Computed values

| compound | symmetry | system | theory | remark | result |
|---|---|---|---|---|---|
| Ag8P | I4/mmm | neutral vacant silver site (next to 11 Ag and 1 P), 27-atom cell, Ag-rich | r2SCAN | - | formation energy 0.76 eV |
| ZrNi2Sn | P6_3/mmc | (10-10) surface plane, 3.7 Å film | HSEsol | doubtful: it includes the strain energy of another functional's geometry | surface energy per unit area 2.40 J/m^2 |
| Sc2PtPdGa4 | Amm2 | (010) surface plane, 6.3 Å film | PBEsol | - | workfunction 4.42 eV |
| SrAu10Zn2 | P-1 | neutral vacant gold site (site 3 of 6), 26-atom cell | PBEsol | - | density of states within about 0.4 eV of the Fermi energy 0.305 states/eV per atom |
| InSeO3F | P2_1/m | (010) surface plane, 10.2 Å film | LDA | - | electron affinity χ 4.80 eV |
| CaPd4Bi2 | P4_2/mnm | - | MACE-MPA-0 (machine-learned potential) | without LO-TO splitting | maximum zone-center phonon frequency (no LO-TO splitting) 160 cm^-1 |
| Ge3C | R-3m | (11-20) surface plane, 3.6 Å film | r2SCAN | - | electron affinity χ 4.40 eV |
| Ta4Se3S3 | Pm | - | HSE06 | - | E_form -0.99 eV per atom |
| InAl4As4Sb | R3m | - | HSE06 | - | E_form -0.47 eV per atom |
| Sn3Ge4Se2Te5 | Cm | gallium incorporated on the tin sublattice (site 2 of 3), 1 in 9 | r2SCAN | - | calculated energy of the lowest unoccupied state relative to the highest occupied state 0.000 eV |
| aluminum monoxycarbide | I-42d | - | rVV10 | - | calculated largest Eg near the Fermi energy 1.995 eV; calculated energy of the lowest unoccupied state relative to the highest occupied state 1.995 eV |
| In6PAs5 | R3 | Sn substituting for As (site 2 of 3), 1 in 20 | PBEsol | doubtful | substitution energy 1.36 eV |